Calculated properties

α-cristobalite SiO2(101) with single silanols (one OH per surface Si) at 4.9 per nm², reaction O-H* + Si(OEt)4 → O-Si(OEt)3* + EtOH (first ligand exchange), 1.63 nm² cell; transition-state theory on HSE06-D3(BJ)//r²SCAN+rVV10 (remark: r2SCAN+rVV10 missed its lab check on barriers); log k (base 10, s⁻¹) referenced to the adsorbed state, T = 100 °C -4.8; log k (base 10, s⁻¹) referenced to the adsorbed state, T = 200 °C -1.2; log k (base 10, s⁻¹) referenced to the adsorbed state, T = 300 °C 1.2; log k (base 10, s⁻¹) referenced to the adsorbed state, T = 400 °C 2.8
Si(111) with a single hydrogen atom chemisorbed on each first-layer silicon atom, etch step (*Si)GeHF2 + HF(g) + H2O(g) → *SiH + GeHF3(g) + H2O(g) (HF breaking the last Ge-Si back bond, with H2O as the proton's relay), 1.15 nm² cell; transition-state theory on r²SCAN+rVV10 (remark: this method missed its lab check on barriers); decadic logarithm of the barrier-crossing rate constant in s⁻¹ from the adsorbed state at 25 °C -15.9; decadic logarithm of the barrier-crossing rate constant in s⁻¹ from the adsorbed state at 250 °C -4.3; decadic logarithm of the barrier-crossing rate constant in s⁻¹ from the adsorbed state at 600 °C 1.8